{"compound": "LaCu2HgSi", "space_group": "I4mm, #107", "system": "constrained to the LaZn2HgSi lattice", "method": "r2SCAN meta-GGA", "lowest optical-branch frequency at the BZ center (negative for an imaginary mode) [cm⁻¹]": 43.30}